{"formula": "HfS3 (hafnium trisulphide)", "sg": "#63", "case": "oxygen on the sulfur site, site 4c at 0 0.72 0.25, in the growth that favours it most", "xc": "r²SCAN+rVV10 with HSE06 band edges", "midgap formation energy [eV]": 1.33}
{"formula": "Ge3SiTi2", "sg": "#51", "case": "neutral germanium vacancy, site 2e at 0.25 0 0.75, Ge-rich", "xc": "DFT (r2SCAN)", "remark": "ends as Si on Ge's site beside a vacancy of Si", "formation energy without structural relaxation [eV]": 1.33, "ΔM_net [Bohr magnetons]": 0.0}
{"formula": "BN", "sg": "F-43m", "case": "Pd migration by the interstitial mechanism, zinc-blende, charge 0", "xc": "hybrid DFT (HSE06)", "migration energy (E_m) for three-dimensional transport [eV]": 2.32}
{"formula": "Ba(AsF6)F", "sg": "P-1", "case": "La on Ba's site", "xc": "hybrid DFT (HSE06)", "(−1/+1) level relative to the valence band maximum [eV]": 4.24, "(−1/+1) level's depth below the conduction band minimum [eV]": 2.15}
{"formula": "CrHfSe4", "sg": "#12", "xc": "r²SCAN+rVV10", "monolayer total magnetic moment [μB per formula unit]": 2.42, "layer thickness between outermost atomic planes [Å]": 3.20, "interlayer distance in the bulk crystal [Å]": 6.21, "minimum interlayer atom–atom distance [Å]": 3.74}
{"formula": "C14H10CdO6", "sg": "#13", "xc": "r²SCAN+rVV10", "exfoliation energy normalised by in-plane area [meV/Å^2]": 27.8, "energy cost per atom of exfoliating a layer [meV per atom]": 43, "exfoliation energy E_exf with the layer frozen at its bulk geometry [meV/Å^2]": 34.2, "IE (monolayer) [eV]": 5.34}
{"formula": "C-type scandium sesquioxide", "case": "nitrogen–magnesium complex (N_{O}–Mg_{Sc})", "xc": "hybrid DFT (HSE06)", "remark": "Mg_Sc–N_O(+4) can rearrange into a lower defect; the host may rearrange around Mg_Sc–N_O(+4); the host may rearrange around Mg_Sc(+1)", "binding energy of the complex (Fermi level at the host's own trapped hole's level, isolated defects minus complex) [eV]": 1.22}
{"formula": "diamond-cubic carbon", "sg": "#227", "case": "gold interstitial migration, -1 charge state", "xc": "hybrid DFT (HSE06)", "migration energy (E_m) for three-dimensional transport [eV]": 7.49}